DFT results

aluminum(III) oxide (Al2O3) (R-3c, rhombohedral), corundum crystal structure, unconfined compression parallel to [2-1-10], other σ_ij = 0; DFT (r2SCAN); stiffness of the softest long-wavelength acoustic mode at 12% compressive strain 9.3 GPa
MoO(OH)I2/Mo(111) adsorption system; optB88-vdW//rev-vdW-DF2 (remark: the same calculation in rev-vdW-DF2 missed its lab check); formation energy relative to Mo(s), HI(g), H2O(g) and H2(g) -7.93 eV
amorphous Si3N4 with 4.3 NH2 and 4.3 NH per nm², etch step (*N)2SiF2 + HF(g) → (*N)SiF3 + *NH (HF breaking the Si-N back bond, with a neighbouring group of the surface as the proton's relay; once the site has reacted with 1 HF; the site also has a dative bond to *NH), at the Si that starts bonded to F at 1.64, F at 1.68, N at 1.86, N at 1.96 and N at 1.97 Å, whose 1.86 Å bond breaks, 1.16 nm² cell; transition-state theory on rev-vdW-DF2//r2SCAN+rVV10 (remark: r2SCAN+rVV10 missed its lab check on barriers; its edge-sharing tetrahedra may be unusually reactive; one patch of a glass that a learned potential made; one site of one small amorphous model; the surface is metastable, as it has a lower form); log base 10 of the number of barrier crossings per second per open site from the gas at 250 °C and 1 Torr -1.3; log base 10 of the number of barrier crossings per second per open site from the gas at 600 °C and 1 Torr 0.3; log₁₀[k(25 °C)/s⁻¹] for reaction from the adsorbed complex -9.7; log₁₀[k(250 °C)/s⁻¹] for reaction from the adsorbed complex -0.1; log₁₀[k(600 °C)/s⁻¹] for reaction from the adsorbed complex 5.0
copper (Cu) (Fm-3m, cubic), interstitial P diffusion, highest saddle point for 3D diffusion, P coordinated by 6 Cu, host Cu displaced from lattice sites; DFT (r2SCAN); d_min(P-Cu) 2.03 Å; distance from P to the nearest ideal Cu lattice site (vacant) 1.27 Å; P hop length 1.76 Å
α-quartz SiO2(0001) with 9.7 geminal silanols per nm², etch step (*O)2Si(OH)2 + HCl(g) → (*O)2SiCl(OH) + H2O(g) (HCl replacing OH), 1.44 nm² cell; r2SCAN+rVV10 (remark: the saddle may be that of another motion); Bader charge of the reacting Si atom at the transition state 3.28 e; Bader charge of the reacting O atom at the transition state -1.26 e; Bader charge of the reacting Cl atom at the transition state -0.77 e; Bader charge of the reacting H atom at the transition state 0.61 e
clean Ru(0001) surface, reacted NF3 (split into N (on Ru) and 3 × F (on Ru)), 0.99 nm⁻² coverage; r2SCAN on r2SCAN+rVV10 geometries (remark: other products may be lower); surface work function in the presence of the adsorbate 5.71 eV
fluorine incorporated in place of oxygen in an amorphous In-Ga-O network (In-to-Ga ratio of 3 to 1), oxygen position formerly bound to gallium (1.82 Å) and indium (2.23, 2.24 Å), electron chemical potential at the CBM, atomic references ½F2 and ½O2; DFT (r2SCAN) (remark: a learned potential made the glass; not checked against measurements; one site in one model; in a larger cell the conduction band may take its electrons); charged-state formation energy (q = -1) 2.02 eV
amorphous In-Ga-Zn-O (In:Ga:Zn = 1:3:6), Ga atom (bonded to 4 O; 2.70 Å from the defect) at interstitial H (charge -1; as H on metal; nearest metals Ga at 1.6 Å, Zn at 1.9 Å, Zn at 2.6 Å, Ga at 2.7 Å and Ga at 3.1 Å); LAK on r2SCAN geometries (remark: such values missed their lab check; a learned potential made the glass; usually not the lowest form at this charge); quadrupole interaction constant C_Q of the ⁷¹Ga nucleus -10.2 MHz
an isolated pair of neutral Ba and Tl atoms, lowest electronic state found; scalar-relativistic r2SCAN; energy of the highest occupied orbital at an internuclear distance of 0.9 Å -2.73 eV; energy of the highest occupied orbital at an internuclear distance of 1 Å -2.64 eV; energy of the highest occupied orbital at an internuclear distance of 1.1 Å -2.64 eV; energy of the highest occupied orbital at an internuclear distance of 1.2 Å -2.81 eV; energy of the highest occupied orbital at an internuclear distance of 1.3 Å -2.87 eV; energy of the highest occupied orbital at an internuclear distance of 1.4 Å -2.85 eV
clean Co(0001) surface, C atom (bonded to O and Mo; one of 3 alike) of intact adsorbed Mo(CO)6, 1.19 nm⁻² coverage; PBEsol ΔSCF on r2SCAN+rVV10 geometries (remark: its lab check passed, but had no case like this; at best metastable, as a reacted form is lower); C 1s core-electron binding energy (CEBE) from E_F on a scale anchored to one measured line 285.87 eV
gaseous CoO(OH)2⁻, quintet, anion of: dihydroxooxocobalt; ωB97X-D3(BJ); net Hirshfeld charge on the Co atom 0.28 e; q_Hirshfeld(terminal O on central Co) -0.54 e; Hirshfeld charge per hydroxo ligand -0.37 e; Hirshfeld spin population on the Co atom 2.86; Hirshfeld ρ_s of the terminal O at the central Co 0.79; Hirshfeld spin population ρ_s of each hydroxo group 0.18
SiCl2OC(CH3)(CHC(CH3)(O)) adsorbed at the Ni/Si-terminated (111) face of NiSi; rev-vdW-DF2 (remark: the surface itself rearranges); adsorbate net charge from Bader charge analysis -2.58 e; adsorbate-induced work function change, one adsorbate per 1.54 nm² 0.11 eV; wavenumber of the stiffest harmonic adsorbate mode 3077 cm^-1
gas-phase bond fission of SiCl3(OH) yielding SiCl2(OH) + Cl; CCSD(T)//ωB97X-D3(BJ) (remark: not checked against measurements); bond strength (BDE, 0 K) 4.81 eV
amorphous In-Ga oxide (In:Ga = 1:5), O atom (of a hydroxyl; neighbours Ga at 1.85 Å (which has 4 O), Ga at 1.97 Å (5 O); H at 1.019 Å; 1.02 Å from the defect) at interstitial H (charge -1; as a hydroxyl; nearest metals Ga at 2.5 Å, Ga at 2.5 Å, Ga at 2.7 Å, Ga at 3.0 Å and Ga at 3.1 Å); DFT (r2SCAN) (remark: such values missed their lab check; a learned potential made the glass; metals trap two of the electrons, and in HSE06 such forms are almost never as stable as charge +1; includes a lasting rearrangement of the glass); ¹⁷O NMR quadrupolar coupling parameter C_Q 6.61 MHz; η (EFG) 0.42
bare TiN(100) slab, tricarbonyl(2,3-dimethylbutadiene)ruthenium adsorbed, A = 1.16 nm², P = 10 Pa; transition-state theory on rev-vdW-DF2//r2SCAN+rVV10 (remark: not checked against measurements); log10 θ_mol,eq (fractional, non-reactive) at 250 °C -4.6
Li adatom on free-standing 1H-WSe2 monolayer with a W monovacancy; r2SCAN+rVV10 (remark: not checked against measurements; a trap on the path costs more to leave; from below, a trap on the path costs more to leave; leaving the opening costs more); E_a for penetration of the sheet from above, from the landing site 0.02 eV; out-of-plane diffusion barrier across the sheet from the bottom side, from the landing site 0.02 eV
an isolated pair of neutral Si and Nb atoms, lowest electronic state found, classical scattering by the repulsive part of the potential, by centre-of-mass energy; scalar-relativistic MP2 (remark: not checked against measurements); momentum-transfer cross section at 100 eV 3.78 Å²; momentum-transfer cross section at 300 eV 2.26 Å²; momentum-transfer cross section at 1000 eV 1.09 Å²; momentum-transfer cross section at 3000 eV 0.519 Å²
substrate-free ZrO2 film 6 cation layers thick, cut parallel to the (100) plane of the monoclinic P21/c crystal, adsorbate density 3 H2O/28 Å² on each face; PBEsol on r2SCAN+rVV10 geometries (remark: the same calculation in r2SCAN+rVV10 missed its lab check); specific surface energy (mean of both faces, relative to the crystal and free H2O at 0 K) -0.5 J m⁻²; reaction energy per H2O taken up by the bare film (negative if exothermic) -1.203 eV
gas-phase dissociative ionization e⁻ + Si(CH2Ph)F3 → SiF3 + CH2Ph⁺ + 2 e⁻; PBE0-D3(BJ)//ωB97X-D3(BJ) (remark: not checked against measurements); thermodynamic energy threshold E_thr at 0 K 10.86 eV
O vacancy near the interface of Hf0.5Zr0.5O2/SiO2 on Si(001), 3.7 Å into the amorphous Hf0.5Zr0.5O2 from interface 3, the second interface of SiO2 with Hf0.5Zr0.5O2, at a site bonded to 2 Hf + 1 Zr; HISS (remark: one site in one model; a metastable level in HSE06; not converged with the cell's size; a lower structure may be missing; the same calculation in HSE06 missed its lab check); thermodynamic transition level ε(+2/+1) relative to the Si valence band maximum 0.83 eV
Rh atom occupying an Ta site in amorphous Ru50Ta50, averaged over sites; RPBE on r2SCAN geometries (remark: the same calculation in r2SCAN missed its lab check; a learned potential made the glass; only 2 sites gave a value; sites were chosen for an easy hop of the host's atom); E_a(vacancy hop) − E_a(Ta self-hop), from barrier difference minus vacancy binding 0.53 eV
tetraberyllium boride (Be4B) (P4/nmm, tetragonal), r²SCAN geometry; r2SCAN + Boltzmann transport with a constant mean free path (remark: not checked against measurements); Δρ_⊥/ρ_0 (orbital, averaged over three axes, Bλ = 100 T·nm) 0.24 %; Δρ_⊥/ρ_0 (orbital, averaged over three axes, Bλ = 1000 T·nm) 12 %; orbital contribution to the longitudinal magnetoresistance at Bλ = 100 T nm, averaged over x, y and z 0.088 %; orbital contribution to the longitudinal magnetoresistance at Bλ = 1000 T nm, averaged over x, y and z 4.5 %
gas-phase dissociation Ru(MeCp)2⁺ → Ru(MeCp) + MeCp⁺; ωB97M-V//ωB97X-D3(BJ) (remark: not checked against measurements; a ground state's spin is unsure); dissociation energy at 0 K 6.94 eV
reaction SiBr* → Br* + Si* on Si-terminated C49-TiSi2(021) (axes a < c < b); harmonic transition-state theory on RPBE//rev-vdW-DF2; log10 of the forward rate constant in s⁻¹ at 200 °C 5.9; log10 of the forward rate constant in s⁻¹ at 300 °C 7.0; log10 of the forward rate constant in s⁻¹ at 400 °C 7.8; 300 °C reverse rate constant per site at unit coverages, log10(k/s⁻¹) 7.0